{"compound": "amorphous Si54B28Ca18 oxide", "method": "r2SCAN", "remark": "a learned potential made the glass", "static dielectric constant": 5.486}
{"compound": "ZrO2-SiO2-HfO2-La2O3 glass (22.9 mol% SiO2, 20.8 mol% HfO2 and 4.2 mol% La2O3, balance ZrO2)", "method": "r2SCAN", "remark": "a learned potential made the glass", "static dielectric constant": 18.328}
{"compound": "SiO2-MgO glass (44 mol% MgO, balance SiO2)", "method": "r2SCAN", "remark": "a learned potential made the glass", "static dielectric constant": 6.704}
{"compound": "Al2O3/Y2O3-doped SiO2 glass (13.5 mol% Al2O3 and 3.5 mol% Y2O3)", "method": "r2SCAN", "remark": "a learned potential made the glass", "static dielectric constant": 5.035}